Formula, Space group, Functional, Result
EuFeOSe, "Cmc21, #36", DFT (r2SCAN), hole mass (along a) 14 m_e
Fr3Sb5O9, P31m, r²SCAN+rVV10, calculated least direct gap 3.04 eV; calculated band gap with spin-orbit coupling 2.86 eV; calculated least direct gap with spin-orbit coupling 3.03 eV
CuAlAt4, I-4, r²SCAN + spin-orbit coupling, valence spin splitting 2 meV; valence spin splitting coefficient α 0.12 eV Å; conduction spin splitting 5 meV; conduction spin splitting coefficient α 0.34 eV Å
LaScZn10, "Pmmm, #47", DFT (r2SCAN), shear modulus 48.5 GPa; Young's modulus 123 GPa; Poisson ratio 0.27; density 6.93 g/cm³; hydrostatic bulk modulus 87.8 GPa; universal anisotropy index 0.40
BaAg2F6, "C2/c, #15", DFT (r2SCAN), mean Bader charge (Ag) 1.23 e; mean Bader charge (Ba) 1.76 e; mean Bader charge (F) -0.70 e
Rb8O5, "C2/m, #12", r²SCAN+rVV10, "electrons per atom (filled shells, Rb 4p) 6.0; band centre from the Fermi level (filled shells, Rb 4p) -10.75 eV; electrons per atom (filled shells, O 2p) 5.2; band centre from the Fermi level (filled shells, O 2p) -0.89 eV"
SrPd3Ge, "Imma, #74", DFT (r2SCAN), mean interband ε2 from 800 to 2500 nm 20
Sc2NbMn5B2, "P4/mbm, #127", DFT (r2SCAN), magnetisation 0.88 T; spin polarisation at Fermi level -32 %
RbTlCl2, P4/mmm, r²SCAN+rVV10, field gradient Vzz (Cl) -2.33 ×10²¹ V/m²; field gradient's asymmetry (Cl) 0.95; quadrupole coupling size (Cl) 4.60 MHz; highest NQR line (Cl) 2.62 MHz
C3H5KO4, "P21/c, #14", r²SCAN+rVV10, electron mass (along b) 3.8 m_e; electron mass (at 25° from a) 4.0 m_e; electron mass (at 15° from [101]) 10 m_e
Pd12Au3Ga, P4/mmm, DFT (r2SCAN), field gradient Vzz (Ga) -1.30 ×10²¹ V/m²; field gradient's asymmetry (Ga) 0.00; quadrupole coupling size (Ga) 5.36 MHz; highest NQR line (Ga) 2.68 MHz
C16H28Cl6MnN4, P-1, r²SCAN+rVV10, bulk modulus 21 GPa
Rb2Rh3S4, "Fmmm, #69", DFT (r2SCAN), distance to the next valence band of its spin 0.01 eV
Mg2Zn3Ge, "R-3m, #166", DFT (r2SCAN), permittivity at 633 nm (ε1) -23; permittivity at 633 nm (ε2) 26
ZnAl2, "Pnma, #62", DFT (r2SCAN), mean Bader charge (Zn) -0.53 e; mean Bader charge (Al) 0.26 e
TlSrSeI, R3m, r²SCAN+rVV10, mean Bader basin volume (Tl) 35.6 Å³; mean Bader basin volume (Sr) 19.9 Å³; mean Bader basin volume (Se) 39.0 Å³; mean Bader basin volume (I) 51.1 Å³
Sr2CaP2, "Cmc21, #36", r²SCAN+rVV10, mean Bader charge (Sr) 1.42 e; mean Bader charge (Ca) 1.34 e; mean Bader charge (P) -2.09 e
CoFeN2, "R3m, #160", hybrid DFT (HSE06), calculated band gap 0.58 eV
Ba6AmO8, "Fm-3m, #225", DFT (r2SCAN), nearest neighbours (Am–O) 2.26 Å; nearest neighbours (Ba–O) 2.72 Å
Y2PdGe6, Amm2, DFT (r2SCAN), permittivity at 633 nm (ε1) -3.1; permittivity at 633 nm (ε2) 22
TiTa3Mo2, "P4/mmm, #123", DFT (r2SCAN), permittivity at 633 nm (ε1) -2.2; permittivity at 633 nm (ε2) 22
Cs3Pb2NpS6, "C2/m, #12", r²SCAN+rVV10, mean Bader basin volume (Cs) 36.6 Å³; mean Bader basin volume (Pb) 25.4 Å³; mean Bader basin volume (Np) 18.5 Å³; mean Bader basin volume (S) 31.3 Å³
Zr6RhGa2, P-62m, DFT (r2SCAN), reflectance (450 nm) 57 %; reflectance (550 nm) 53 %; reflectance (633 nm) 54 %; reflectance (650 nm) 54 %
BaCu2Ga, "R-3m, #166", DFT (r2SCAN), states at the Fermi level per eV per atom of its element (Ba 5d) 0.60; states at the Fermi level per eV per atom of its element (Cu 3d) 0.12; states at the Fermi level per eV per atom of its element (Ga 4s) 0.038; states at the Fermi level per eV per atom of its element (Ga 4p) 0.64